WC gives NaNCO (R3m, No. 160) (under biaxial strain of +2.4% in the (0001) plane) a strain energy per atom of 1.358 meV/atom and a direction-averaged in-plane stress σip (positive for tension) of 0.815 GPa. r2SCAN meta-GGA gives cubic KTaO3 (under biaxial strain of -2.4% in the (001) plane) a strain energy per atom of 26.41 meV/atom and a direction-averaged in-plane stress σip (positive for tension) of -14.26 GPa.